Calculated properties

Calculations on an O atom (bonded to 1 In and 2 Ga at 1.84 to 2.18 Å) in amorphous In-Ga oxide (In:Ga = 1:5) (defect-free, quenched sample 3) with r²SCAN with semicore states (remark: such values missed their lab check; a learned potential made the glass) yield a quadrupole coupling C_Q of ¹⁷O of -5.59 MHz.
Calculations on a nearest-neighbor V(Zn)–W(In) pair in IGZO (InGaZnO4) (space group P2/m) (Ga and Zn ordered in rows, charge 0, spin 1/2, on the In site with 6 O at a mean 2.19 Å, about C1 symmetry, nucleus: In with 6 O at 2.16 to 2.21 Å, 3.48 Å from the atom with the most spin) with HSE06 (remark: sensitive to the k-mesh; rough, as it's sensitive to the k-mesh; the isotropic part lacks core polarization) yield a principal ¹¹⁵In hyperfine value (smallest in size) of 112 MHz, a principal ¹¹⁵In hyperfine value (middle in size) of 112 MHz and a principal ¹¹⁵In hyperfine value (largest in size) of 117 MHz.
With ωB97X-D3(BJ), we obtain for the protonolysis reaction SiF4(g) + HBr(g) → SiBrF3(g) + HF(g) an activation entropy at 298 K and 1 bar (from separated reactants, singlet path) of -122.9 J/(mol K) and a zero-point contribution to the activation enthalpy (from separated reactants, singlet path) of 0.7 kJ/mol.
Calculations on the Si-O bond of Si(OH)3-OB(OH)2 (model cluster of borosilicate glass) cleaved in water by HF with added HCl (3 extra explicit H2O, [preassociated etchant] = 1 M, associative mechanism) with ωB97M-V/SMD//B3LYP-D4 (remark: this method missed its lab check) yield an electronic energy of the reactant complex relative to the separated reactants of -52.7 kJ/mol, an electronic energy of the first transition state relative to the separated reactants (Si-F forms and H transfer) of -24.6 kJ/mol, an electronic energy of the first intermediate relative to the separated reactants (adduct) of -57.4 kJ/mol, an electronic energy of the second transition state relative to the separated reactants (H transfer) of -48.8 kJ/mol, an electronic energy of the second intermediate relative to the separated reactants (adduct) of -61.8 kJ/mol and an electronic energy of the third transition state relative to the separated reactants (Si-O breaks) of -58.6 kJ/mol.
Calculations on a C atom (in C4H10O2Sb; bonded to 3 H and C; one of 2 alike) of the adsorbed product of the step O-H* + Sb(OEt)3 → O-Sb(OEt)2* + EtOH on α-cristobalite SiO2(101) with 4.9 single silanols per nm² (coverage 0.61 per nm²) with PBEsol ΔSCF on r²SCAN+rVV10 geometries (remark: its lab check passed, but had no case like this; the product may have lower forms; less sure, as electrons probably drifted into a level that the hole pulls down) yield a core-level C 1s binding energy (from the vacuum level of the adsorbate-free surface, calibrated to one measured line) of 290.05 eV.
With r²SCAN, we obtain for a nearest-neighbor Cd(Ga)–Cd(Ga) pair in wurtzite gallium nitride (space group P6_3mc) (N↑ − N↓ equivalent to 3 μB at q = +1 and 2 μB at q = 0) (remark: the spin is unsure; one charge would lose its carrier to a band; such energies were too low in their lab check) a vertical emission energy if radiative (electron capture at charge +1) of 2.36 eV.
Calculations on an O atom (neighbours Ga at 1.81 Å (which has 4 O), Ga at 1.83 Å (4 O), Zn at 2.04 Å (4 O); 2.28 Å from the defect) at an O vacancy (charge +2; the missing O was bonded to 1 Ga and 3 Zn; nearest metals Zn at 2.0 Å, Zn at 2.3 Å, Zn at 2.5 Å, Ga at 3.2 Å and Ga at 3.2 Å) in amorphous Ga-Zn oxide (Ga:Zn = 1:1) (1 eV broadening, energy scale calibrated to ZnO's measured peak) with LAK with a full core hole on r²SCAN geometries (remark: not checked against measurements; a learned potential made the glass; includes a lasting rearrangement of the glass) yield a peak cross-section of the O K-edge absorption (1st of 5 peaks) of 0.85 Mb, a peak cross-section of the O K-edge absorption (2nd of 5 peaks) of 0.88 Mb, a peak cross-section of the O K-edge absorption (3rd of 5 peaks) of 0.70 Mb, a peak cross-section of the O K-edge absorption (4th of 5 peaks) of 0.69 Mb and a peak cross-section of the O K-edge absorption (5th of 5 peaks) of 0.41 Mb.
Calculations on a Ga atom (bonded to 4 O; 3.10 Å from the defect) at an O vacancy with one H 2.9 Å away (charge -1; as H on metal; the missing O was bonded to 2 In, 1 Ga and 1 Zn; the metals nearest to the vacant site are Ga at 1.6 Å, In at 1.9 Å, Zn at 2.3 Å, In at 2.3 Å and Zn at 3.0 Å) in amorphous mixed oxide of indium, gallium and zinc in the atomic proportions 2:1:1 with r²SCAN (remark: not checked against measurements; a learned potential made the glass; it may ionize in a larger cell; metals trap two of the electrons, and in HSE06 such forms are almost never as stable as charge +1; without the cell's charged background, about 0.2 eV higher per unit of positive charge; with the core hole its sign may differ) yield an initial-state Ga 1s binding-energy shift (relative to its element's mean in the defect-free film) of -0.34 eV and an initial-state Ga 1s binding-energy shift (relative to the same atom without the defect) of -0.14 eV.